{"formula": "GeSSe", "sg": "#74", "xc": "GGA-PBE", "density of states N(E) averaged over approximately EF ± 0.4 eV [states/eV per atom]": 0.245}
{"formula": "ordered Sn₀.₂₅Si₀.₇₅", "sg": "#115", "case": "lattice fixed to that of GeSi₃", "xc": "SCAN", "calculated electronic band gap [eV]": 0.17}
{"formula": "Sn₂Pb₃SSe₄", "sg": "#8", "xc": "r²SCAN", "V/N [Å3/atom]": 28.4}
{"formula": "Cs₃MgFe₂F₉", "sg": "#194", "xc": "r²SCAN", "highest spin moment of any atom [μB]": 3.700}
{"formula": "Ba₂TiVS₆", "sg": "#164", "case": "-1% (0001) biaxial strain", "xc": "GGA-PBE", "remark": "doubtful", "density of states N(E) averaged over approximately EF ± 0.2 eV [states/eV per atom]": 0.339, "spin polarization around the Fermi energy [%]": 48.26}
{"formula": "Co₆Pd", "sg": "#12", "case": "-3% (100) biaxial strain", "xc": "GGA-PBEsol", "V/N [Å3/atom]": 10.8}
{"formula": "NaBaZrBiO₆", "sg": "#216", "case": "+1.2% (001) biaxial strain", "xc": "GGA-PBE", "remark": "doubtful", "calculated electronic band gap [eV]": 1.10}
{"formula": "LaYAl2O6", "sg": "P4/mmm", "xc": "GGA-PBEsol", "remark": "doubtful: it includes the strain energy of another functional's geometry", "heat of formation [eV per atom]": -3.38}